Simulation summary

1. Si in Fd-3m, Mg on Si's site at the Frank partial of interstitial type, Burgers vector 1/3⟨111⟩, line along ⟨110⟩, fault plane (111), core structure: 5/7 ring, with every atom fourfold, one defect per 15.4 Å of line: dielectric-dependent r²SCAN hybrid on r²SCAN geometries (remark: the same calculation in r2SCAN missed its lab check) Eb to the dislocation (Eb > 0 attractive), EF at midgap, q_core = 0, q_bulk = -1 2.63 eV